First-principles data

| crystal | symmetry | system | method | result |
|---|---|---|---|---|
| Sc₄N₃ (scandium nitride) | R3̄m, No. 166 | (101̄1)-oriented surface, terminated by Sc over N, Sc, Sc, N and N | DFT (r2SCAN) | outer atoms move out from slab middle (Sc) -0.11 Å |
| barium hexathiodiphosphate(IV) (Ba₂P₂S₆) | P2₁/c, No. 14 | (100)-oriented surface, terminated by S over S and Ba | r2SCAN+rVV10 | outer atoms move out from slab middle (S) -0.06 Å |
| hexagonal Mn₃Ge | - | (101̄1)-oriented surface, terminated by 2 Mn over MnGe | DFT (r2SCAN) | outer atoms move out from slab middle (Mn) -0.03 Å |
| CaVO₃ (calcium vanadium oxide) | C2/m, No. 12 | (021)-oriented surface, terminated by 2 O over O | DFT (r2SCAN) | outer atoms move out from slab middle (O) -0.16 Å |
| D022 titanium trialuminide | - | (112)-oriented surface, terminated by TiAl₃ over TiAl₃ | DFT (r2SCAN) | outer atoms move out from slab middle (Ti) -0.08 Å |
| MnB4 | Pnnm | (101) surface, ending in B over B and Mn | DFT (r2SCAN) | outer atoms move out from slab middle (B) -0.10 Å |
| Hg₂ZnS₃ (mercury zinc sulfide) | Cmc2₁, No. 36 | (010)-oriented surface, terminated by S over Hg₂ZnS₂ | DFT (r2SCAN) | outer atoms move out from slab middle (S) 0.10 Å |
| SrW₂O₆ (strontium tungsten oxide) | C2/m, No. 12 | (021)-oriented surface, terminated by O over O and W | r2SCAN+U | outer atoms move out from slab middle (O) -0.19 Å |
| Y₄Zr₃O₁₂ (yttrium zirconium oxide) | P1̄, No. 2 | (001)-oriented surface, terminated by 2 O over Zr | DFT (r2SCAN) | outer atoms move out from slab middle (O) -0.04 Å |
| CdMo6S8 | R-3 | (01-12) surface, ending in S over S and Mo | DFT (r2SCAN) | outer atoms move out from slab middle (S) 0.12 Å |
| Ca4MgS5 | Immm | (011) surface, ending in half a plane of Mg over S | DFT (r2SCAN) | outer atoms move out from slab middle (Mg) -0.44 Å |
| PrP3O9 | C2221 | (110) surface, ending in PrO over 2 O | DFT (r2SCAN) | outer atoms move out from slab middle (O) 0.01 Å; outer atoms move out from slab middle (Pr) -0.32 Å |
| ZrVP (zirconium vanadium phosphide) | Pnma, No. 62 | (100)-oriented surface, terminated by Zr over V | DFT (r2SCAN) | outer atoms move out from slab middle (Zr) -0.18 Å |
| Sr₂P₂S₆ | P2₁/c, No. 14 | (100)-oriented surface, terminated by S over S and Sr | DFT (r2SCAN) | outer atoms move out from slab middle (S) -0.21 Å |
| PdAuZn₂ intermetallic | P4/mmm, No. 123 | (001)-oriented surface, terminated by half a plane of Au over Zn | DFT (r2SCAN) | outer atoms move out from slab middle (Au) -0.12 Å |
| Ti₂B₃ (titanium boride) | Cmcm, No. 63 | (110)-oriented surface, terminated by Ti over Ti and B | DFT (r2SCAN) | outer atoms move out from slab middle (Ti) -0.16 Å |